First-principles data

InZnBiS$_{4}$ (Imma) was studied in r²SCAN, where its mean phonon frequency (Bi) equals 82 cm-1, its mean phonon frequency (Zn) equals 125 cm-1, its mean phonon frequency (In) equals 108 cm-1 and its mean phonon frequency (S) equals 225 cm-1.
Within r²SCAN+rVV10, Sb$_{2}$OSe$_{2}$ (C2/m) is found to have a mean phonon frequency (Sb) of 119 cm-1, a mean phonon frequency (O) of 403 cm-1 and a mean phonon frequency (Se) of 129 cm-1.
FeCsF$_{3}$ (C2/c) was studied in r²SCAN+U, where its mean phonon frequency (Cs) equals 77 cm-1, its mean phonon frequency (Fe) equals 207 cm-1 and its mean phonon frequency (F) equals 239 cm-1.
Within r²SCAN+U, V$_{2}$SrO$_{5}$ (Pmmn) is found to have a mean phonon frequency (Sr) of 141 cm-1, a mean phonon frequency (V) of 365 cm-1 and a mean phonon frequency (O) of 438 cm-1.
GaZn$_{2}$PN$_{4}$ (I$\bar{4}$) was studied in r²SCAN, where its mean phonon frequency (Zn) equals 190 cm-1, its mean phonon frequency (Ga) equals 245 cm-1, its mean phonon frequency (P) equals 561 cm-1 and its mean phonon frequency (N) equals 627 cm-1.
Within r²SCAN, Zr$_{2}$Li$_{6}$O$_{7}$ (C2/c) is found to have a mean phonon frequency (Li) of 383 cm-1, a mean phonon frequency (Zr) of 233 cm-1 and a mean phonon frequency (O) of 397 cm-1.
Within r²SCAN+rVV10, AgIn4AlTe8 (P-42m) is found to have a mean phonon frequency (Ag) of 79 cm-1, a mean phonon frequency (In) of 114 cm-1, a mean phonon frequency (Al) of 271 cm-1 and a mean phonon frequency (Te) of 102 cm-1.
FeBiO$_{4}$ (I4$_{1}$md) was studied in r²SCAN+U, where its mean phonon frequency (Bi) equals 153 cm-1, its mean phonon frequency (Fe) equals 228 cm-1 and its mean phonon frequency (O) equals 412 cm-1.
Within r²SCAN, Ca2MgBiN (P4/mmm) is found to have a mean phonon frequency (Ca) of 193 cm-1, a mean phonon frequency (Mg) of 213 cm-1, a mean phonon frequency (Bi) of 76 cm-1 and a mean phonon frequency (N) of 370 cm-1.
SnInCuS$_{4}$ thiospinel (Imma) was studied in r²SCAN, where its mean phonon frequency (Cu) equals 106 cm-1, its mean phonon frequency (In) equals 122 cm-1, its mean phonon frequency (Sn) equals 134 cm-1 and its mean phonon frequency (S) equals 254 cm-1.
Within r²SCAN+U, CoCa$_{4}$O$_{6}$ (R$\bar{3}$c) is found to have a mean phonon frequency (Ca) of 229 cm-1, a mean phonon frequency (Co) of 338 cm-1 and a mean phonon frequency (O) of 395 cm-1.
OsLa$_{6}$NaI$_{12}$ (R$\bar{3}$) was studied in r²SCAN+rVV10, where its mean phonon frequency (Na) equals 135 cm-1, its mean phonon frequency (La) equals 105 cm-1, its mean phonon frequency (Os) equals 106 cm-1 and its mean phonon frequency (I) equals 69 cm-1.
Within r²SCAN, Cu$_{2}$BiO$_{4}$ (I4$_{1}$/a) is found to have a mean phonon frequency of 312 cm-1, a Debye temperature of the mean phonon frequency of 598 K, a widest phonon gap of 0 cm-1, a zero point energy of 58.0 meV/atom and an isochoric specific heat at 298 K of 0.352 J/(g K).
Cr$_{2}$CoAg$_{2}$S$_{6}$ (C2/m) was studied in r²SCAN, where its mean phonon frequency equals 231 cm-1, its Debye temperature of the mean phonon frequency equals 443 K, its widest phonon gap equals 0 cm-1, its zero point energy equals 42.9 meV/atom and its isochoric specific heat at 298 K equals 0.426 J/(g K).
Within r²SCAN, tetragonal Cu$_{2}$S is found to have a mean phonon frequency (Cu) of 123 cm-1 and a mean phonon frequency (S) of 260 cm-1.
Within r²SCAN, KH2PO2 (C2/c) is found to have a mean phonon frequency (K) of 124 cm-1, a mean phonon frequency (H) of 1360 cm-1, a mean phonon frequency (P) of 480 cm-1 and a mean phonon frequency (O) of 422 cm-1.
Within r²SCAN+rVV10, haydeeite (Cu$_{3}$MgO$_{6}$H$_{6}$Cl$_{2}$) is found to have a mean phonon frequency (Cu) of 199 cm-1, a mean phonon frequency (Mg) of 308 cm-1, a mean phonon frequency (O) of 468 cm-1, a mean phonon frequency (H) of 1669 cm-1 and a mean phonon frequency (Cl) of 140 cm-1.
Ruddlesden-Popper Zn$_{2}$K$_{3}$F$_{7}$ was studied in r²SCAN, where its mean phonon frequency (K) equals 131 cm-1, its mean phonon frequency (Zn) equals 201 cm-1 and its mean phonon frequency (F) equals 243 cm-1.
Si(SO4)2 (C2/m) was studied in r²SCAN+rVV10, where its mean phonon frequency (Si) equals 481 cm-1, its mean phonon frequency (S) equals 677 cm-1 and its mean phonon frequency (O) equals 550 cm-1.
Within r²SCAN, IrRu$_{7}$O$_{16}$ (Immm) is found to have a mean phonon frequency (Ru) of 254 cm-1, a mean phonon frequency (Ir) of 204 cm-1 and a mean phonon frequency (O) of 500 cm-1.
Within r²SCAN+rVV10, stibnite (Sb$_{2}$S$_{3}$) is found to have a mean phonon frequency (Sb) of 103 cm-1 and a mean phonon frequency (S) of 214 cm-1.
Within r²SCAN+rVV10, AgIrCl₆ (C2) is found to have a mean phonon frequency (Ag) of 108 cm-1, a mean phonon frequency (Ir) of 144 cm-1 and a mean phonon frequency (Cl) of 194 cm-1.
Within r²SCAN+U, CrTbTeO$_{6}$ (P$\bar{3}$1c) is found to have a mean phonon frequency (Tb) of 124 cm-1, a mean phonon frequency (Cr) of 332 cm-1, a mean phonon frequency (Te) of 263 cm-1 and a mean phonon frequency (O) of 471 cm-1.
Within r²SCAN, IrPdSrO$_{6}$ (P$\bar{3}$1c) is found to have a mean phonon frequency (Sr) of 125 cm-1, a mean phonon frequency (Pd) of 257 cm-1, a mean phonon frequency (Ir) of 194 cm-1 and a mean phonon frequency (O) of 452 cm-1.